Task: estimate the LDA result for the Ir-Cu compound IrCu (P4/mmm, #123).
Answer: basal-plane ρλ 4.053 10⁻¹⁶ Ω m² and (ρλ)_c 5.341 10⁻¹⁶ Ω m²

Q: What does HSEsol give for cubic ZnS?
A: The computed smallest direct gap is 3.322 eV.
In experiments on it, the band gap is 3.84 eV (β, zincblende).

Task: estimate the rSCAN result for NiOsAl2 (P4/mmm).
Answer: volume 13 Å³/atom

Task: estimate the GGA-PBEsol result for the cadmium aluminum gallium sulfide CdAlGaS4 (I-4, #82) (remark: doubtful).
Answer: average nearest-neighbor distance 2.303 angstrom, c-axis lattice parameter 10.12 angstrom and Ga–neighbour distance averaged over the 4 closest atoms 2.284 angstrom